Calculated properties

rVV10 run on In₂ZrCl₆ [P3̄m1] (remark: without LO-TO splitting) finished: highest zone-center phonon = 321 cm-1
SevenNet-0 (machine-learned potential) run on Cs2RbMg3H9 [R-3m], -3% uniaxial strain along [11-20] (remark: without LO-TO splitting) finished: highest zone-center phonon = 1101 cm-1
DFT-r2SCAN run on Al8P4As3Sb [P3m1], -2.25% uniaxial strain along [11-20], other dimensions held (remark: without LO-TO splitting) finished: highest zone-center phonon = 475 cm-1
DFT-r2SCAN run on ZnRuGa [Pmmm] (remark: without LO-TO splitting) finished: highest zone-center phonon = 302 cm-1